compound; symmetry; case; theory; remark; result
Ba2LiAuAs2; #187; (10-10) biaxial strain, ε = +1%; vdW-DF3-opt2; -; near-Fermi-level density of states (DOS, window half-width ≈ 0.2 eV) 0.026 states/eV per atom
rock-salt scandium mononitride; #225; (110)-plane biaxial strain: +3%, cell clamped out of plane; GGA-PBEsol; -; "near-Fermi-level density of states (DOS, window half-width ≈ 0.2 eV) 0.025 states/eV per atom; energy difference ΔE with respect to the unstrained lattice 31.37 meV/atom; mean biaxial stress (tension positive) 14.10 GPa"
PtCo4Pd; #10; -; GGA-PBEsol; -; "near-Fermi-level density of states (DOS, window half-width ≈ 0.2 eV) 0.845 states/eV per atom; spin polarisation in the vicinity of the Fermi level -58.05 %; G_VRH 113.0 GPa; Young's modulus (Voigt–Reuss–Hill average) 292.6 GPa; maximum local spin moment 1.821 μ_B; Voigt-Reuss-Hill Poisson ratio ν_VRH 0.294"
Ti2CuAl3; #65; cell parameters taken from Ti2PtAl3; HSE06; -; near-Fermi-level density of states (DOS, window half-width ≈ 0.2 eV) 0.297 states/eV per atom
Ir3PtCu4; P4/mmm; -; rVV10; -; near-Fermi-level density of states (DOS, window half-width ≈ 0.2 eV) 1.384 states/eV per atom
Zr2AuGa; #47; -; HISS+SOC; -; "near-Fermi-level density of states (DOS, window half-width ≈ 0.2 eV) 0.530 states/eV per atom; ⟨vF⟩ 5.149 10⁵ m/s"
In3TePS; P3m1; -; TM; doubtful; near-Fermi-level density of states (DOS, window half-width ≈ 0.2 eV) 0.289 states/eV per atom
NiO2F; C2221; -; vdW-DF-C09; -; near-Fermi-level density of states (DOS, window half-width ≈ 0.2 eV) 0.544 states/eV per atom
TaRhNi4; #216; (001) biaxial strain, ε = -1.5%; HSE06; -; "near-Fermi-level density of states (DOS, window half-width ≈ 0.2 eV) 0.615 states/eV per atom; energy difference ΔE with respect to the unstrained lattice 7.276 meV/atom; mean biaxial stress (tension positive) -6.771 GPa"
MnHgSeTe; #156; -; GGA-PBEsol; not the ground state; "near-Fermi-level density of states (DOS, window half-width ≈ 0.2 eV) 0.182 states/eV per atom; spin polarisation in the vicinity of the Fermi level -52.84 %; maximum local spin moment 4.320 μ_B"
SrZn2Al2; #139; cell parameters taken from LaZn2Al2; GGA-PBEsol; -; "near-Fermi-level density of states (DOS, window half-width ≈ 0.2 eV) 0.354 states/eV per atom; free-carrier plasma energy averaged over all directions 6.066 eV; intraband plasma frequency ωp (E ∥ ab) 6.173 eV; bare c-axis plasma frequency ωp,c 5.846 eV; ρ0λ averaged over transport directions 12.25 10⁻¹⁶ Ω m²; in-plane ρλ product 11.73 10⁻¹⁶ Ω m²"
SrCoSi; #129; -; r2SCAN+rVV10; -; near-Fermi-level density of states (DOS, window half-width ≈ 0.2 eV) 0.501 states/eV per atom